Computed values

compound & space group & case & functional & remark & result & experiment \\
\hline
cesium nickel bromide & P6_3/mmc & - & HSE06 & - & net moment 0.40 μB/atom & - \\
silicon arsenide & - & neutral silicon vacancy defect (VSi) (site 2 of 3) in a sheet, calculated in a cell of 36 atoms & HSE06 & - & ionization energy 5.47 eV & - \\
Ba3VO6 & Cmc2_1 & cesium-for-barium substitution (Cs_{Ba}) (7-fold site), 16.7% Cs doping & HSE06 & doubtful: the cells may differ in a second way, such as a distortion that only some of them made, so their differences needn't come from the stated change & net spin moment of the cell 1 μB & - \\
TaGa2Al(1 0 0) & I4/mmm & 15.2 Å thick layer & HSE06 & - & density of states within about 0.2 eV of the Fermi level 0.257 states/eV per atom & - \\
Ti4SnSiN2 & P-6m2 & boron-for-nitrogen substitution (BN), 1 out of 8 & HISS & - & density of states within about 0.4 eV of the Fermi level 0.376 states/eV per atom & - \\
strontium digermanide & R-3m & arsenic-for-germanium substitution (AsGe) (site 1 of 2), 1 out of 16 & TPSS & doubtful: it includes the strain energy of another functional's geometry & substitution energy -0.22 eV & - \\
MgLa2Sn9 & P4/mmm & lead-for-tin substitution (PbSn) (site 3 of 4), 1 out of 18 & PBEsol & - & density of states within about 0.4 eV of the Fermi level 0.505 states/eV per atom & - \\
chalcopyrite silver indium telluride & - & scandium-for-indium substitution (ScIn), 1 out of 8 & HSE12s & - & computed widest gap near the Fermi level 1.268 eV; computed gap between filled and empty levels 1.268 eV & undoped AgInTe2 (chalcopyrite, I-42d): band gap 0.96 eV \\
TiMoAl6 & P4/mmm & mercury-for-aluminum substitution (HgAl) (next to 8 Al and 4 Ti), 1 out of 24 & PBEsol & - & density of states within about 0.4 eV of the Fermi level 0.402 states/eV per atom & - \\
TaNb3W4 & Pmmm & molybdenum-for-tungsten substitution (MoW) (next to 8 Nb), 6.25% Mo doping & HISS & - & density of states within about 0.4 eV of the Fermi level 0.625 states/eV per atom & - \\
Pt2AuAg8 & C2/m & - & EAM (force field) & - & lowest optical phonon at the zone centre (negative if imaginary) 60.58 cm⁻¹ & - \\
Nb3Rh & Fm-3m & neutral Nb-on-Rh antisite, 32-atom cell & r2SCAN & - & density of states within about 0.4 eV of the Fermi level 0.677 states/eV per atom & - \\
Ni7Cu2(10-10) & P-62m & 17.6 Å thick layer & HSE06 & - & density of states within about 0.2 eV of the Fermi level 0.308 states/eV per atom; spin polarisation near the Fermi level -26.18 %; largest spin moment on one atom 1.013 μB & - \\
chromium gallium carbide(11-20) & R3m & 8.5 Å thick layer & BEEF-vdW & - & net moment 0.39 μB/atom & - \\
BaRu2O6 & Pbam & - & SevenNet-l3i5 (machine-learned potential) & - & lowest optical phonon at the zone centre (negative if imaginary) 55.18 cm⁻¹ & - \\
HfTi2N2(0 1 0) & Immm & 4.1 Å thick layer & r2SCAN+SOC & - & density of states within about 0.2 eV of the Fermi level 0.735 states/eV per atom & - \\